We ran transition-state theory on r2SCAN+rVV10 (no better than guessing on published processes) on the initial uptake of bis(ethylcyclopentadienyl)ruthenium after the inhibitor acetic acid (100 Pa; a layer with a one-molecule gap in each cell wherever it stays) on bare Ru(0001) versus amorphous Al2O3 with 7.2 OH per nm² (precursor at 10 Pa) (remark: this method missed its lab check on sticking probabilities; first steps on ideal surfaces, not a film's selectivity; one patch of a glass that a learned potential made; the slab has a lower form; this approach missed its lab check on selectivity; uptake on Al2O3 is rough; uptake on Ru(0001) is rough) and found that its base-10 logarithm of the uptake rate on Ru(0001) relative to Al$_2$O$_3$ at 150 °C is 19.6, its base-10 logarithm of the uptake rate on Ru(0001) relative to Al$_2$O$_3$ at 250 °C is 16.0 and its base-10 logarithm of the uptake rate on Ru(0001) relative to Al$_2$O$_3$ at 350 °C is 13.6.